DFT results

- CoNi2, film with its surfaces parallel to the (001) planes, ~12 Å thick ({111} of the parent cubic lattice): r2SCAN density of states within about 0.2 eV of the Fermi level 0.970 states/eV per atom, spin polarisation near the Fermi level -72.01 %, largest spin moment on one atom 2.072 μB
- tetragonal Fe5Ir in P4/mmm, (110) surface plane, d_slab = 7.9 Å: HISS density of states within about 0.2 eV of the Fermi level 0.218 states/eV per atom, spin polarisation near the Fermi level 10.81 %, largest spin moment on one atom 3.448 μB
- monoclinic molybdenum diarsenide in C2/m: PBEsol density of states within about 0.4 eV of the Fermi level 0.389 states/eV per atom
- SrCaS4 in P4/nbm: vdW-DF-cx formation energy -1.7 eV/atom